Within DFT-HSE06, the C_i defect in β-Ga2O3 (ground-state structure at each charge state q) (remark: not checked against measurements) is found to have a lowest principal value of the elastic dipole (positive if it expands the crystal) (charge +2, Fermi level at the valence band top) of 3.7 eV, a middle principal value of the elastic dipole (positive if it expands the crystal) (charge +2, Fermi level at the valence band top) of 12.8 eV and a highest principal value of the elastic dipole (positive if it expands the crystal) (charge +2, Fermi level at the valence band top) of 28.5 eV. P_Si–V_N in beta-N4Si3 (ground-state structure at each charge state q) was studied in DFT-r2SCAN (remark: not checked against measurements), where its lowest principal value of the elastic dipole (positive if it expands the crystal) (charge +2, Fermi level at the valence band top) equals -12.6 eV, its middle principal value of the elastic dipole (positive if it expands the crystal) (charge +2, Fermi level at the valence band top) equals -4.8 eV and its highest principal value of the elastic dipole (positive if it expands the crystal) (charge +2, Fermi level at the valence band top) equals 8.5 eV. Within DFT-r2SCAN, Ga on Si's site next to a vacancy of Si in 4H-SiC in P63mc (in the lowest form on its migration path) (remark: a rival form or path lies close; the pair may not be bound; the supercell may bias an open shell's anisotropy; not checked against measurements) is found to have a lowest principal value of the elastic dipole (positive if it expands the crystal) (charge -1, Fermi level at the valence band top) of -21.2 eV, a middle principal value of the elastic dipole (positive if it expands the crystal) (charge -1, Fermi level at the valence band top) of -5.5 eV and a highest principal value of the elastic dipole (positive if it expands the crystal) (charge -1, Fermi level at the valence band top) of 7.0 eV. Within DD-r²SCAN, interstitial F in monoclinic HfO2 in P21/c (in its lowest form at each charge) (remark: not checked against measurements) is found to have a lowest principal value of the elastic dipole (positive if it expands the crystal) (charge -1, Fermi level at the valence band top) of 1.2 eV, a middle principal value of the elastic dipole (positive if it expands the crystal) (charge -1, Fermi level at the valence band top) of 4.4 eV and a highest principal value of the elastic dipole (positive if it expands the crystal) (charge -1, Fermi level at the valence band top) of 7.7 eV. Within DFT-r2SCAN, the N_C defect in C in Fd-3m, #227 (ground-state structure at each charge state q) is found to have a lowest principal value of the elastic dipole (positive if it expands the crystal) (charge 0) of -3.4 eV, a middle principal value of the elastic dipole (positive if it expands the crystal) (charge 0) of -3.4 eV and a highest principal value of the elastic dipole (positive if it expands the crystal) (charge 0) of 20.3 eV. The C_O defect in HfO4Zr in Pc, #7 (ordered phase of the alloy, minimum-energy defect configuration at each q) was studied in DFT-r2SCAN (remark: not checked against measurements), where its lowest principal value of the elastic dipole (positive if it expands the crystal) (charge -2, Fermi level at the valence band top) equals 4.3 eV, its middle principal value of the elastic dipole (positive if it expands the crystal) (charge -2, Fermi level at the valence band top) equals 14.5 eV and its highest principal value of the elastic dipole (positive if it expands the crystal) (charge -2, Fermi level at the valence band top) equals 15.5 eV. Within DFT-r2SCAN, Al_Si–In_Si in diamond cubic Si (ground-state structure at each charge state q) is found to have a lowest principal value of the elastic dipole (positive if it expands the crystal) (charge -1, Fermi level at the valence band top) of 4.6 eV, a middle principal value of the elastic dipole (positive if it expands the crystal) (charge -1, Fermi level at the valence band top) of 12.7 eV and a highest principal value of the elastic dipole (positive if it expands the crystal) (charge -1, Fermi level at the valence band top) of 12.7 eV. The Cl_i defect in BN in F-43m, #216 (in the lowest-lying minimum on its diffusion path) was studied in DFT-PBEsol (remark: not checked against measurements), where its lowest principal value of the elastic dipole (positive if it expands the crystal) (charge +1, Fermi level at the valence band top) equals 35.9 eV, its middle principal value of the elastic dipole (positive if it expands the crystal) (charge +1, Fermi level at the valence band top) equals 37.9 eV and its highest principal value of the elastic dipole (positive if it expands the crystal) (charge +1, Fermi level at the valence band top) equals 69.2 eV. Pt on Si's site in α-quartz SiO2 in P3221 (in its lowest form at each charge) was studied in DFT-HSE06 (remark: the spin is unsure; the supercell may bias an open shell's anisotropy; not checked against measurements), where its lowest principal value of the elastic dipole (positive if it expands the crystal) (charge +1, Fermi level at the valence band top) equals -7.4 eV, its middle principal value of the elastic dipole (positive if it expands the crystal) (charge +1, Fermi level at the valence band top) equals 0.9 eV and its highest principal value of the elastic dipole (positive if it expands the crystal) (charge +1, Fermi level at the valence band top) equals 6.2 eV. The Ru_Ge defect in rutile GeO2 in P42/mnm, #136 (ground-state structure at each charge state q) was studied in DFT-HSE06 (remark: the supercell may bias an open shell's anisotropy; not checked against measurements), where its lowest principal value of the elastic dipole (positive if it expands the crystal) (charge +1, Fermi level at the valence band top) equals 3.7 eV, its middle principal value of the elastic dipole (positive if it expands the crystal) (charge +1, Fermi level at the valence band top) equals 8.3 eV and its highest principal value of the elastic dipole (positive if it expands the crystal) (charge +1, Fermi level at the valence band top) equals 9.0 eV. Within DFT-r2SCAN, Ge_Ga–O_N in wurtzite GaN in P63mc, #186 (ground-state structure at each charge state q) (remark: not checked against measurements) is found to have a lowest principal value of the elastic dipole (positive if it expands the crystal) (charge 0) of 1.6 eV, a middle principal value of the elastic dipole (positive if it expands the crystal) (charge 0) of 2.5 eV and a highest principal value of the elastic dipole (positive if it expands the crystal) (charge 0) of 13.0 eV. Within DFT-HSE06, the Al_N defect in w-AlN (ground-state structure at each charge state q) (remark: not checked against measurements) is found to have a lowest principal value of the elastic dipole (positive if it expands the crystal) (charge 0) of 24.0 eV, a middle principal value of the elastic dipole (positive if it expands the crystal) (charge 0) of 24.0 eV and a highest principal value of the elastic dipole (positive if it expands the crystal) (charge 0) of 30.9 eV.